Crystal; Space group; Functional; Result
Rb3CeNd2Se6; C2/m; r2SCAN+rVV10; Ce local moment (Nd 4f moments not included) 1.01 μ_B
RbLiZrS3; Cmcm; DFT-HSE06; calculated E_gap 2.20 eV
BaY2PdSe4; Cmcm; r2SCAN+rVV10; "mean Bader atomic volume of barium 26.1 Å3; mean Bader atomic volume of yttrium 15.3 Å3; mean Bader atomic volume of palladium 21.0 Å3; mean Bader atomic volume of selenium 32.0 Å3"
Ac2CuIrO8; P-1; DFT-r2SCAN; formation enthalpy -1.90 eV/atom